(Y, Al) co-substituted perovskite BaTiO3 (4 Y on Ba sites and 4 Al on Ti sites per 8 formula units), one SQS supercell, lattice and ions fully relaxed; HSE06 on r2SCAN+rVV10 geometries (remark: not checked against measurements); ΔE vs. 0.5 BaTiO3 (perovskite) + 0.5 YAlO3 (perovskite): 457.9 meV per formula unit